DFT results

ωB97M-V/SMD//B3LYP-D4 predicts that the second transition state in the aqueous cleavage of the Si-H bond of SiH2F-H by OH⁻ (3 further explicit waters, etchant at 1 mol/L, associative path; at this point: Si-H breaks and 2 H transfers) has a Si–H(leaving group) Wiberg bond index of 0.28, an IAO charge on the central Si atom of 1.32 e and an IAO charge on the leaving H of -0.29 e. ωB97M-V/SMD//B3LYP-D4 gives the first transition state in the aqueous cleavage of the Si-H bond of SiH(SiH3)2-H (a cluster model of silicon) by F⁻ (2 further explicit waters, etchant at 1 mol/L, associative path; at this point: Si-F forms) a Si–H(leaving group) Wiberg bond index of 0.93, an IAO charge on the central Si atom of 0.39 e, an IAO charge on the leaving H of -0.15 e and a WBI of the forming Si–F bond of 0.17. ωB97M-V/SMD//B3LYP-D4 gives the first transition state in the aqueous oxidation of the Si-H bond of Si(OH)2F-H by HO2⁻ (3 further explicit waters, etchant at 1 mol/L, multistep oxidation; at this point: Si-O forms) a Si–H(leaving group) Wiberg bond index of 0.82, an IAO charge on the central Si atom of 1.73 e, an IAO charge on the leaving H of -0.24 e and a WBI of the forming Si–O bond of 0.10. ωB97M-V/SMD//B3LYP-D4 predicts that the transition state in the aqueous oxidation of the Si-H bond of Si(AsH2)(SiH3)(OH)-H (a cluster model of silicon with arsenic) by peracetic acid (3 further explicit waters, etchant at 1 mol/L, one-step oxidation; at this point: Si-O forms, H-O forms, Si-H breaks, O-O breaks and H transfer) has a Si–H(leaving group) Wiberg bond index of 0.65, an IAO charge on the central Si atom of 0.95 e, an IAO charge on the leaving H of -0.12 e and a WBI of the forming Si–O bond of 0.44. ωB97M-V/SMD//B3LYP-D4 predicts that the first transition state in the aqueous cleavage of the Si-H bond of SiH(SiH3)2-H (a cluster model of silicon) by HF2⁻ (2 further explicit waters, etchant at 1 mol/L, associative path; at this point: Si-F forms) has a Si–H(leaving group) Wiberg bond index of 0.85, an IAO charge on the central Si atom of 0.30 e, an IAO charge on the leaving H of -0.22 e and a WBI of the forming Si–F bond of 0.13. ωB97M-V/SMD//B3LYP-D4 predicts that the second transition state in the aqueous cleavage of the Si-H bond of SiH-H on an edge of a ten-atom cage cut from silicon and capped with H, as on a (100) face (a cluster model of silicon) by F⁻ (3 further explicit waters, etchant at 1 mol/L, associative path; at this point: Si-H breaks and H transfer) has a Si–H(leaving group) Wiberg bond index of 0.17, an IAO charge on the central Si atom of 0.70 e and an IAO charge on the leaving H of -0.24 e. ωB97M-V/SMD//B3LYP-D4 predicts that the second transition state in the aqueous cleavage of the Si-H bond of Si(GeH3)2(SiH3)-H (a cluster model of SiGe) by HF (3 further explicit waters, etchant at 1 mol/L, associative path; at this point: Si-H breaks and H transfer) has a Si–H(leaving group) Wiberg bond index of 0.37, an IAO charge on the central Si atom of 0.52 e and an IAO charge on the leaving H of -0.31 e. ωB97M-V/SMD//B3LYP-D4 predicts that the first transition state in the aqueous cleavage of the Si-H bond of Si(SiH3)3-H (a cluster model of silicon) by OH⁻ (3 further explicit waters, etchant at 1 mol/L, associative path; at this point: Si-O forms) has a Si–H(leaving group) Wiberg bond index of 0.80, an IAO charge on the central Si atom of 0.15 e, an IAO charge on the leaving H of -0.25 e and a WBI of the forming Si–O bond of 0.20. ωB97M-V/SMD//B3LYP-D4 predicts that the transition state in the aqueous oxidation of the Si-H bond of Si(SiH3)3-H (a cluster model of silicon) by H2O2 with H3O⁺ (3 further explicit waters, etchant at 1 mol/L, its parts already together, one-step oxidation; at this point: Si-O forms, H-O forms, Si-H breaks, O-O breaks and 2 H transfers) (remark: probably too high, as this functional overestimates saddles with a long O-O bond) has a Si–H(leaving group) Wiberg bond index of 0.67, an IAO charge on the central Si atom of 0.05 e, an IAO charge on the leaving H of -0.01 e and a WBI of the forming Si–O bond of 0.12. ωB97M-V/SMD//B3LYP-D4 gives the first transition state in the aqueous cleavage of the Si-H bond of Si(GeH3)3-H (a cluster model of SiGe) by HF2⁻ (3 further explicit waters, etchant at 1 mol/L, associative path; at this point: Si-F forms and 2 H transfers) a Si–H(leaving group) Wiberg bond index of 0.93, an IAO charge on the central Si atom of 0.35 e, an IAO charge on the leaving H of -0.12 e and a WBI of the forming Si–F bond of 0.17. ωB97M-V/SMD//B3LYP-D4 gives the third transition state in the aqueous cleavage of the Si-H bond of Si(SiH3)F2-H (a cluster model of silicon) by HF2⁻ (3 further explicit waters, etchant at 1 mol/L, associative path; at this point: Si-H breaks and H transfer) a Si–H(leaving group) Wiberg bond index of 0.39, an IAO charge on the central Si atom of 1.57 e and an IAO charge on the leaving H of -0.28 e. ωB97M-V/SMD//B3LYP-D4 gives the third intermediate in the aqueous oxidation of the Si-H bond of Si(OH)F2-H by peracetic acid (3 further explicit waters, etchant at 1 mol/L, multistep oxidation; at this point: adduct) a Si–H(leaving group) Wiberg bond index of 0.79, an IAO charge on the central Si atom of 1.67 e and an IAO charge on the leaving H of -0.27 e.